A substitutional F impurity at the C site complexed with a missing Si atom in 4H-carborundum in #186 (4H polytype, charge 0, C1 but nearly Cs symmetry, atom: the defect's F, with 3 Si as neighbours) was studied in DFT-r2SCAN, where its largest eigenvalue of the on-site force-constant matrix (all other atoms held fixed) equals 6.24 eV/Å², its on-site force constant along the intermediate principal axis (all other atoms fixed) equals 3.80 eV/Å² and its smallest eigenvalue of the on-site force-constant matrix with all other atoms held fixed equals 3.65 eV/Å².